First-principles data

monoclinic HfO2, complex of oxygen-site sulfur and hafnium-site barium (S_O–Ba_Hf), charge -1, spin 1/2, on the O site with 3 Hf at a mean 2.08 Å, about C1 symmetry, nucleus: Hf with 6 O at 2.00 to 2.22 Å and 1 S at 2.51 Å, 2.51 Å from the atom with the most spin
functional: DD-PBE0 on HSE06 geometries
remark: this charge is never the stable one
N↑ − N↓ in the atom's Voronoi cell: 0.005 electrons

3C-CSi (F-43m), silicon-site copper (Cu_Si), 3C polytype, charge 0, spin 3/2, about Td symmetry, nucleus: Si with 4 C at 1.89 Å, 5.34 Å from the atom with the most spin, mean of 12 alike
functional: DD-PBE0 on HSE06 geometries
N↑ − N↓ in the atom's Voronoi cell: -0.001 electrons